Crystal; Space group; Case; Functional; Result
Ca2Pd3Zn; R-3m, #166; neutral zinc monovacancy, cell size N_atoms = 24; optB88-vdW; density of states within about 0.4 eV of the Fermi level 0.376 states/eV per atom
Ba2Ag4SnGe3; P-4m2, #115; -; HSE12; density of states within about 0.4 eV of the Fermi level 0.400 states/eV per atom
Zr3Mn8Al; P3m1, #156; zirconium-site tantalum (next to 12 Mn and 4 Zr), substitution level 1/9; PBEsol; "density of states within about 0.4 eV of the Fermi level 1.216 states/eV per atom; spin polarisation near the Fermi level 2.24 %; net spin moment of the cell 1.689 μB; largest spin moment on one atom 0.496 μB"
MgY2N; P63/mmc, #194; -; HSEsol; density of states within about 0.4 eV of the Fermi level 0.729 states/eV per atom